Simulation summary

Crystal & Symmetry & System & Theory & Result \\
\hline
RuIrCu2Al8 & P422, tetragonal & neutral iridium vacancy, simulation box of 48 atoms & TM & mean density of states in a window of roughly ±0.4 eV centred on E_F 0.416 states/eV per atom \\
TiMnTe4 & P-3m1 & P substituting for Te (next to 3 Ti), 1 in 16 & r2SCAN+rVV10 & mean density of states in a window of roughly ±0.4 eV centred on E_F 0.388 states/eV per atom; spin polarization near the Fermi level 38.08 %; total magnetic moment per cell 11.79 μ_B; largest atomic spin magnetic moment 3.667 μ_B \\
Ti5NbCo6 & C2/m, monoclinic & iron-for-cobalt substitution (next to 5 Co, 2 Nb and 6 Ti), 1 out of 12 & HSE06 & mean density of states in a window of roughly ±0.4 eV centred on E_F 0.493 states/eV per atom \\
Fe3Pt & Pm-3n, cubic & neutral iron-on-platinum antisite, simulation box of 32 atoms & LDA & mean density of states in a window of roughly ±0.4 eV centred on E_F 0.976 states/eV per atom; spin polarization near the Fermi level -39.91 %; total magnetic moment per cell 69.61 μ_B; largest atomic spin magnetic moment 2.674 μ_B \\
LuCu6O8 & I4/mmm, tetragonal & nitrogen-for-oxygen substitution, 1 out of 16 & HSE06 & mean density of states in a window of roughly ±0.4 eV centred on E_F 0.314 states/eV per atom \\
Ni2In3 & P-3m1, trigonal & tantalum-for-nickel substitution, 1 out of 12 & HSE03 & mean density of states in a window of roughly ±0.4 eV centred on E_F 0.321 states/eV per atom \\
Hf2ZrCr2N5 & R-3m, rhombohedral & neutral hafnium-on-chromium antisite, simulation box of 40 atoms & PBEsol & mean density of states in a window of roughly ±0.4 eV centred on E_F 0.331 states/eV per atom; spin polarization near the Fermi level -4.75 %; total magnetic moment per cell 15.41 μ_B; largest atomic spin magnetic moment 2.131 μ_B \\
Co7Pd & P-6m2, hexagonal & - & HSE06 & mean density of states in a window of roughly ±0.4 eV centred on E_F 0.325 states/eV per atom; spin polarization near the Fermi level -46.59 %; largest atomic spin magnetic moment 2.138 μ_B \\
SnPtS3Te & Cm & As substituting for Te (site 1 of 2), 1 in 4 & rVV10 & mean density of states in a window of roughly ±0.4 eV centred on E_F 0.296 states/eV per atom \\
SrPdAuAsSb & P4/nmm, tetragonal & - & v2-sregTM & mean density of states in a window of roughly ±0.4 eV centred on E_F 0.416 states/eV per atom \\
La3Sn4Bi & I4/mcm, tetragonal & gallium-for-tin substitution, 1 out of 16 & PBEsol & mean density of states in a window of roughly ±0.4 eV centred on E_F 0.576 states/eV per atom \\
dicalcium nitride (Ca2N) & R-3m, rhombohedral & - & PBEsol & mean density of states in a window of roughly ±0.4 eV centred on E_F 0.309 states/eV per atom \\